{"formula": "(CH3)2NNH2/Ir(111)", "xc": "optB88-vdW//rev-vdW-DF2", "remark": "the same calculation in rev-vdW-DF2 missed its lab check", "Ead (negative = bound) [eV]": -1.83, "formation energy referenced to gas-phase CH4, NH3 and H2 [eV]": 1.55}
{"formula": "bare Ru(0001)", "case": "(1-ethyl-1,4-cyclohexadiene)(ethylbenzene)ruthenium adsorbed on a full inhibitor layer of aniline (bound by aniline → C6H6N* + ½ H2; 1.9 per nm²), less one molecule per cell,, 1.57 nm² cell", "xc": "transition-state theory on r2SCAN+rVV10", "remark": "not checked against measurements; with estimated vibrations", "Arrhenius activation energy Ea,des for desorption of the intact molecule, T = 250 °C [eV]": 3.11, "log10 of the frequency factor for molecular desorption in s⁻¹ at 250 °C": 17.2, "log10[k_des,mol (s⁻¹)] at 150 °C": -19.9, "log10[k_des,mol (s⁻¹)] at 250 °C": -12.8, "log10[k_des,mol (s⁻¹)] at 350 °C": -8.0}
{"formula": "the gas-phase reaction CI → C + I", "xc": "PBE0-D3(BJ)", "C-I internuclear distance to the outgoing ligand in the undissociated reactant [Å]": 2.020, "overall Wiberg-Mayer bond order between the leaving ligand and the rest of the complex": 1.71, "relaxed bond stiffness (inverse compliance) of the bond being cleaved [N/m]": 274, "QTAIM charge of the leaving ligand in the reactant [e]": 0.20, "ΔE_elec for dissociation into unrelaxed fragments [kJ mol⁻¹]": 303}
{"formula": "SnO2 (P42/mnm) with F on 3.12% of the O sites (1.7×10²¹ cm⁻³)", "case": "periodic array of neutral dopants, at the undoped r2SCAN lattice, no spin-orbit coupling", "xc": "HSE06 on r2SCAN geometries", "remark": "this method missed its lab check", "rigid-band optical mass m*_opt along c of the undoped crystal at matched electron density [m_e]": 0.376, "Drude effective mass transverse to the c axis of the dopant-free host with the same number of electrons in rigid bands [m_e]": 0.463}
{"formula": "the reaction SiClCH3* → SiCH3* + Cl* on Ni/Si-terminated NiSi(111)", "xc": "r2SCAN+rVV10//rev-vdW-DF2", "remark": "not checked against measurements", "surface reaction energy ΔE, each adsorbate in its own cell [eV]": -1.07}
{"formula": "gaseous Mo(MeCp)(CO)2", "case": "name: dicarbonyl(methylcyclopentadienyl)molybdenum", "xc": "binary-encounter-Bethe (BEB) theory on Hartree-Fock orbitals with an ωB97M-V threshold", "remark": "not checked against measurements; its ionization threshold is unsure; Hartree-Fock's electronic state may differ from DFT's", "σ_ion (total, electron impact, 8 eV) [Å²]": 0.126, "σ_ion (total, electron impact, 10 eV) [Å²]": 0.966, "σ_ion (total, electron impact, 12 eV) [Å²]": 2.35, "σ_ion (total, electron impact, 15 eV) [Å²]": 4.30, "σ_ion (total, electron impact, 20 eV) [Å²]": 8.67, "σ_ion (total, electron impact, 30 eV) [Å²]": 15.8}
{"formula": "AsH3 on an unpassivated Ge(100) wafer surface, p(2×2) with buckled dimers", "case": "molecular adsorbate, areal density 0.78 nm⁻²", "xc": "HSE06-D3//r2SCAN+rVV10", "remark": "the same calculation in r2SCAN+rVV10 missed its lab check; at best metastable, as a reacted form is lower in r2SCAN+rVV10", "energy of adsorption, negative when adsorption is favorable [eV]": -0.97}
{"formula": "zinc blende ZnO with Ca on 33.3% of the cation sites", "case": "stress-free, one quasi-random Zn32Ca16O48 cell", "xc": "r2SCAN+rVV10", "average volume per cation [Å^3]": 26.50}
{"formula": "cubic nickel disilicide (NiSi2)", "sg": "Fm-3m, no. 225", "case": "silicon vacancy defect", "xc": "GGA-PBEsol", "remark": "not checked against measurements", "formation energy change ΔE_form for a -1.5% hydrostatic change in cell volume [meV]": -132, "formation energy change ΔE_form for a +1.5% hydrostatic change in cell volume [meV]": 121, "ΔEf at -2% biaxial strain in the (001) plane [meV]": -60, "ΔEf at +2% biaxial strain in the (001) plane [meV]": 155, "ΔEf at -1% strain under uniaxial stress along [100] [meV]": -7, "ΔEf at +1% strain under uniaxial stress along [100] [meV]": 21}
{"formula": "aqueous cleavage of the Si-Si bond of Si(OH)-Si under the dimer of a nine-atom cage cut from Si(100) and capped with H (a cluster model of silicon) by water", "case": "microsolvated by 3 additional waters, in pure water, direct adduct-free channel", "xc": "ωB97M-V/SMD//B3LYP-D4", "remark": "this method missed its lab check", "ΔG‡ component at 25 °C from the electronic energy in vacuum [kJ mol⁻¹]": 87.4, "solvation part of ΔG_act (continuum model, T = 25 °C) [kJ mol⁻¹]": -46.5, "zero-point component ΔE_ZPE of the Gibbs activation energy at 25 °C [kJ mol⁻¹]": 3.1, "thermal contribution to the activation enthalpy (excluding zero-point energy) at 25 °C [kJ mol⁻¹]": -1.4, "activation entropy term −TΔS‡ at 25 °C [kJ mol⁻¹]": 48.2}
{"formula": "clean 2×1-reconstructed Si(001) surface", "case": "band of the As-H stretch of AsH2 bonded to Si (the higher in wavenumber of 2 such; one mode per cell) at the reacting site after the step AsH3(g) → AsH2* + H* (at neighbouring atoms of two dimers in one row (bare Si and bare Ge)), cell area 2.4 nm²", "xc": "GGA-PBEsol", "remark": "not checked against measurements; the product may have lower forms", "absolute IR intensity A per cell (E-field perpendicular to the surface) [km/mol]": 2.4}
{"formula": "Al(C2H5)3* + CoCl2* → Al(C2H5)3Cl* + CoCl* on CoAl(110) (Al/Co termination)", "xc": "RPBE//rev-vdW-DF2", "remark": "this method puts whole depositions too far uphill; the program warned about an electronic state", "surface reaction energy ΔE, each adsorbate in its own cell [eV]": 0.05}
{"formula": "Pd2Si", "sg": "P-62m", "case": "Si vacancy", "xc": "RPBE + transition-state theory with r2SCAN vibrations", "remark": "the same calculation in r2SCAN missed its lab check on diffusion in compounds; the vibrations may not be converged with the k-points; a lower path may exist; the crystal distorts easily, so it may depend on the cell; may be far off, as the crystal is nearly unstable", "log₁₀(Dd / cm² s⁻¹) of the defect itself at 300 °C, perpendicular to the c axis": -18.8}
{"formula": "low quartz (silica)", "case": "lithium in an interstitial position, M_tot = 1 μ_B at q = 0, M_tot = 0 μ_B at q = -1", "xc": "HISS", "remark": "one charge is never the lowest (negative U); this method missed its lab check", "(0/−) thermodynamic transition level above the valence band edge [eV]": 6.92, "(0/−) thermodynamic transition level below the conduction band edge [eV]": 2.05}
{"formula": "amorphous HfO2 bearing 6.7 OH groups per square nanometer", "case": "C atom (bonded to 3 H and C; one of 3 alike) of intact adsorbed tBuCOOH, 0.84 nm⁻² coverage", "xc": "r2SCAN on r2SCAN+rVV10 geometries", "remark": "one small patch, and a learned potential made the glass; at best metastable, as a reacted form is lower", "atoms-in-molecules (AIM) charge on C in the ground state [e]": -0.02, "q_Bader(C) with the core hole (hole charge included) [e]": -1.10, "extra electrons in the adsorbate's Bader volumes with the core hole relative to the ground state (overestimate of charge transfer)": 0.09, "difference between the highest and lowest initial-state C 1s shifts of like atoms [eV]": 0.23}
{"formula": "SiHMe3 adsorbed on bare TiN(100)", "case": "molecular adsorbate, areal density 0.86 nm⁻²", "xc": "r2SCAN+rVV10", "remark": "this method missed its lab check", "energy of adsorption, negative when adsorption is favorable [eV]": -0.73}
{"formula": "first intermediate in the aqueous cleavage of the Si-O bond of Si(OH)3-OAl(OH)3⁻ (a cluster model of a silicate of Al) by HF with H3O⁺", "case": "3 further explicit waters, etchant at 1 mol/L, its parts already together, associative path; at this point: adduct", "xc": "B3LYP-D4/C-PCM", "Si–O(leaving group) distance [Å]": 1.634, "Si-F bond length (entering group) [Å]": 1.819, "angle between the newly formed bond and the leaving-group bond [°]": 91}
{"formula": "surface reaction MoCl5_ads → MoCl4_ads + Cl_ads on Mo(110) with 5.3 × 10¹⁴ cm⁻² of preadsorbed H", "case": "surface cell area 1.12 nm²", "xc": "optB88-vdW//rev-vdW-DF2", "remark": "the same calculation in rev-vdW-DF2 missed its lab check on clean surfaces' barriers; it may split as it lands; further bonds break past the saddle; the top lies below the separated reactants or products", "forward activation barrier from the adsorbed reactant [eV]": -0.01}
{"formula": "monoclinic zirconia", "sg": "P21/c, no. 14", "case": "lanthanum atom occupying a zirconium lattice site", "xc": "r²SCAN", "dNN(La–O) at q = 0 [Å]": 2.25, "off-center displacement of La (charge state 0) [Å]": 0.19}
{"formula": "Si–Si bond scission in Si(GeH3)(SiH3)(OH)-SiH3 (SiGe cluster model) by aqueous F⁻", "case": "3 additional explicit H₂O, etchant at 1 mol L⁻¹, associative reaction path", "xc": "B3LYP-D4/C-PCM", "remark": "this method missed its lab check", "ΔG at 25 °C from the lower to the upper of the two points defining the ωB97M-V barrier [kJ mol⁻¹]": 94.0}
{"formula": "Si-Si scission by F⁻(aq) (Si model cluster: Si(OH)3-SiH3)", "case": "1 further explicit water, etchant at 1 mol/L, associative path", "xc": "r2SCAN-D4/SMD//B3LYP-D4", "remark": "this method missed its lab check; the change with temperature is unreliable; with so few waters the separated reactants lie too high, so the etchant seems too reactive", "log10(k_Eyring/s⁻¹) per bond at 80 °C with 1 mol/L etchant": 9.3}
{"formula": "(0001)-oriented β-Si3N4 with 6.0 NH2 and 6.0 NH surface species per nm²", "case": "band of the scissor of NH2 bonded to Si (2 modes per cell) at the reacting site after the step N-H* + Si(nPr)Cl3 → N-Si(nPr)Cl2* + HCl, cell area 1.5 nm²", "xc": "GGA-PBEsol", "remark": "such values missed their lab check in r2SCAN+rVV10; the product may have lower forms", "intensity-weighted centroid of the harmonic frequencies [1/cm]": 1442}
{"formula": "bare Cu(111)", "case": "surface Cu atom (bonded to H and 9 Cu, and to Si of the adsorbate; 0.1 Å above the adsorbate-free surface's top heavy atom; one of 2 alike) beside intact adsorbed SiH3Cl, coverage 1.14 per nm²", "xc": "r2SCAN ΔSCF on r2SCAN+rVV10 geometries", "remark": "its lab check passed, but had no case like this; at best metastable, as a reacted form is lower", "Cu 2p3/2 BE (vs. EF, one-point calibration to experiment) [eV]": 933.42, "XPS chemical shift of Cu 2p3/2 from the substrate component [eV]": 0.62, "Cu 2p3/2 CLS in the initial-state approximation, relative to the substrate peak [eV]": 0.87, "final-state (screening) contribution to the Cu 2p3/2 binding energy shift from the substrate line [eV]": -0.25}
{"formula": "zinc-blende ZnS(110), with one H2S for each top Zn, a third of them split into SH and H", "case": "reaction S-H* + HfCl4 → S-HfCl3* + HCl (first ligand exchange), 1.22 nm² cell", "xc": "transition-state theory on RPBE//r2SCAN+rVV10", "remark": "r2SCAN+rVV10 missed its lab check on barriers; the products lie above the transition state", "log10 of the rate in s⁻¹ per unoccupied site for gas-phase reactant at 1 Torr crossing the barrier at 100 °C": -11.4, "log10 of the rate in s⁻¹ per unoccupied site for gas-phase reactant at 1 Torr crossing the barrier at 200 °C": -8.8, "log10 of the rate in s⁻¹ per unoccupied site for gas-phase reactant at 1 Torr crossing the barrier at 300 °C": -7.1, "log10 of the rate in s⁻¹ per unoccupied site for gas-phase reactant at 1 Torr crossing the barrier at 400 °C": -5.8}
{"formula": "wurtzite GaN alloyed with Er at 33.3% of the cation sites", "case": "stress-free, single Ga32Er16N48 special quasirandom structure, collective polarization reversal through the hexagonal-BN-like intermediate", "xc": "GGA-PBEsol", "remark": "the same calculation in r2SCAN+rVV10 missed its lab check; real films switch at far lower fields", "intrinsic switching field from the maximum slope of the energy path, forward [MV/cm]": 21.0, "backward-switching intrinsic Ec, from the steepest gradient of the energy–polarization path [MV/cm]": 21.2}
{"formula": "3C-silicon carbide", "sg": "F-43m, no. 216", "case": "phosphorus in an interstitial position, at the global minimum of its migration energy profile", "xc": "HSE", "remark": "a rival form or path lies close; not checked against measurements", "relaxation volume in charge state +1 with the Fermi level at the valence band maximum [Å^3]": 24.5, "relaxation volume for q = +1, EF at the CBM [Å^3]": 24.1}
{"formula": "cleavage of the Ti-N bond by aqueous F⁻ in the TiF3-NH2 cluster model of an oxidized Ti nitride surface", "case": "3 extra explicit H2O, [etchant] = 1 M, incoming ligand coordinates to the metal first", "xc": "DLPNO-CCSD(T)/CBS//B3LYP-D4 plus ωB97M-V/SMD solvation", "remark": "this method missed its lab check; includes the metal's uptake of water; the metal may hold too few waters", "free energy of the pre-reaction complex with respect to the isolated reactants at 25 °C [kJ mol⁻¹]": -109.2, "first transition-state free energy referenced to the reactants at infinite separation (titanium–fluorine bond formation, 25 °C) [kJ mol⁻¹]": -60.7, "free energy at 25 °C of the intermediate with the bond unbroken and a new non-aqua ligand on the metal centre, relative to the isolated reactants [kJ mol⁻¹]": -133.5, "ΔG of TS2 vs. separated reactants (Ti–N cleavage, 25 °C) [kJ mol⁻¹]": -90.6, "Gibbs free energy change from the separated reactants to the product complex at 25 °C [kJ mol⁻¹]": -139.6}
{"formula": "2H-tungsten diselenide", "sg": "P63/mmc, no. 194", "case": "fluorine atom occupying a selenium lattice site", "xc": "G₀W₀@r2SCAN + r2SCAN+rVV10 relaxation energies", "remark": "not converged with the cell's size; not checked against measurements", "(+/0) thermodynamic transition level above the valence band edge [eV]": 0.84, "(0/−) thermodynamic transition level above the valence band edge [eV]": 1.34}
{"formula": "Al7BN8", "sg": "Cm", "case": "In on Al's site, an ordered alloy, on the 4b site with 4 N neighbours at a mean 1.90 Å, in the growth that favours it most, with chemical potentials relative to the elements of 0 eV for In and -2.23 eV for Al", "xc": "r2SCAN with HSE06 band edges", "remark": "the host itself is unstable; the chemical potentials are unsure; not checked against measurements", "formation energy in the +2 charge state with the Fermi level at the valence band maximum [eV]": 0.72, "formation energy in the 0 charge state with the Fermi level at the valence band maximum [eV]": 1.40, "formation energy in the -1 charge state with the Fermi level at the valence band maximum [eV]": 6.16, "formation energy in the -2 charge state with the Fermi level at the valence band maximum [eV]": 11.08, "formation energy with the Fermi level at midgap [eV]": 1.40}
{"formula": "pyrite-type osmium dioxide", "case": "structure optimized with r2SCAN", "xc": "r2SCAN + SOC + Boltzmann transport with a constant mean free path", "remark": "the same calculation in r2SCAN missed its lab check", "1/(e·abs(mean RH)) at 295 K [×10²² cm⁻³]": 0.719, "μH(295 K) per nm of mean free path [cm²/(V s)]": 3.64}
{"formula": "InGaZnO4 (amorphous, low density, 5.24 g/cm³)", "case": "O atom (bonded to 2 In and 2 Ga; to 2 In and 1 Ga without the defect; 3.18 Å from the defect) at interstitial H (charge -1; as a hydroxyl; nearest metals Ga at 2.4 Å, Zn at 2.8 Å, In at 2.9 Å, Ga at 3.0 Å and Ga at 3.2 Å)", "xc": "HSE06 on r2SCAN geometries", "remark": "such values missed their lab check; a learned potential made the glass; it may ionize in a larger cell; metals trap two of the electrons, and in HSE06 such forms are almost never as stable as charge +1; includes a lasting rearrangement of the glass", "C_Q (e²qQ/h) of ¹⁷O [MHz]": 3.20}
{"formula": "HfSiO4", "sg": "I41/amd", "case": "F on O's site next to a vacancy of O, in its lowest form at each charge", "xc": "HSE", "remark": "not checked against measurements", "(3+/+) thermodynamic transition level above the valence band edge [eV]": 3.26, "pressure derivative of the (+3/+1) level position above the valence-band maximum [meV/GPa]": -25, "pressure coefficient of EC − ε(+3/+1) [meV/GPa]": 49}